{"formula": "amorphous SiO2 with 4.1 OH/nm²", "case": "reaction O-H* + SiMe(NMe2)3 → O-SiMe(NMe2)2* + HNMe2 (SiMe(NMe2)3 = tris(dimethylamino)(methyl)silane), simulation cell cross-section 1.45 nm²", "xc": "r2SCAN+rVV10", "remark": "one patch of a glass that a learned potential made; the slab has a lower form", "Bader charge on the reacting O atom in the transition state [e]": -1.60, "Bader charge on the reacting H atom in the transition state [e]": 0.41, "Bader charge on the reacting Si atom in the transition state [e]": 3.10, "Bader charge on the reacting N atom in the transition state [e]": -1.23}